First-principles data

* orthorhombic BaZnSe2 (Pnma): r²SCAN+rVV10 electron effective mass along [010] 0.21 m_0, electron effective mass along c 1.1 m_0, a-axis electron effective mass 1.5 m_0
* olivine FePO4: r²SCAN+U electron effective mass along [010] 9.6 m_0, a-axis electron effective mass 29 m_0, electron effective mass along c 38 m_0
* monoclinic Ag3PdCl7 (Cm): r²SCAN+rVV10 electron effective mass at 4° from the normal to the bc plane 0.75 m_0, electron effective mass along [010] 1.4 m_0, m_e* at 4° from c 1.8 m_0
* orthorhombic RbLaCdTe3 (Cmcm): r²SCAN+rVV10 a-axis electron effective mass 0.35 m_0, electron effective mass along c 0.88 m_0, electron effective mass along [010] 1.0 m_0
* Sr7Hf(BO3)6 (R-3): r²SCAN m_n* parallel to the (001) plane 0.68 m_0, electron effective mass along c 0.84 m_0
* monoclinic Tl3AtF2 (P21/m): r²SCAN+rVV10 electron effective mass at 3° from the normal to the ab plane 0.29 m_0, electron m* at 3° relative to the a axis 0.62 m_0, electron effective mass along [010] 1.1 m_0
* rhombohedral FeInF6 (R-3): r²SCAN+U m_n* parallel to the (001) plane 44 m_0
* monoclinic K2Ce2CoO6 (C2/m): r²SCAN+U electron effective mass along [010] 16 m_0, a-axis electron effective mass 19 m_0
* rhombohedral RuNb3(PO4)6 (R3): r²SCAN m_n* parallel to the (001) plane 43 m_0, electron effective mass along c 19 m_0
* triclinic Mg3FeCr8O16 (P1): r²SCAN+U electron m* at 4° relative to the a axis 1.4 m_0, electron effective mass at 11° from the normal to the ac plane 5.1 m_0, effective mass of electrons along the ab-plane normal 12 m_0
* monoclinic Si2TeSe3 (Cm): r²SCAN+rVV10 electron effective mass at 27° from the normal to the ab plane 0.42 m_0, electron m* at 27° relative to the a axis 0.62 m_0, electron effective mass along [010] 1.2 m_0
* tetragonal Ra2PoO4 (I4/mmm): r²SCAN m_n* parallel to the (001) plane 0.12 m_0, electron effective mass along c 0.60 m_0